Calculated properties

compound  symmetry  case  functional  remark  average electron effective mass [mₑ]
ordered Ga0.5Al0.5N  P3m1  -  PBE  -  0.23
ordered Sn0.25Ge0.25Si0.5O2  C2  uniaxially strained by +1.6% along [100], zero transverse strain  r2SCAN+rVV10  -  0.55
ordered Al0.5In0.5GaS3  R3  uniaxial [11-20] strain of +1.5%  PBE+D3  -  0.10
Ca2SnTeO6  C2/m  +1% (001) biaxial strain  PBE  -  0.45
germanium(II) fluoride (GeF2)  Pnma  -1.5% (001) biaxial strain  PBE+D3(BJ)  -  1.00
ordered Zn2Ge0.5Si0.5O4  P3m1  -  AM05  -  0.29
ordered Zr0.5Ti0.5O2  Cm  uniaxial [010] strain of -0.8%  LDA  doubtful  3.44
gallium orthovanadate (GaVO4)  Cmmm  -  revTPSS  -  0.73
ScGa2In3N6  C2/m  uniaxially strained by +3% along [001], zero transverse strain  r2SCAN  -  0.14
Cd3ZnS3Se  R3m  -  revTPSS  -  0.13
cubic BaCl2  Fm-3m  +0.5% uniaxial strain along [001]  PBEsol  doubtful  0.89
Ba3Ti2SnO9  Cmmm  -  r2SCAN+D3(BJ)-ATM  -  2.15
ordered W0.5Mo0.5SeTe  P3m1  -1% (0001) biaxial strain  r2SCAN+rVV10  doubtful: the k-points may have missed a band edge, or a crossing of bands  0.44
CdMnSe2  Pm  +3% (100) biaxial strain  r2SCAN  -  0.16
Ga5AlP6  C222  +2.4% biaxial strain in the (001) plane  r2SCAN  -  0.31
ordered CuIn0.5Al0.5O2  P-3m1  -  vdW-DF-C09  -  0.48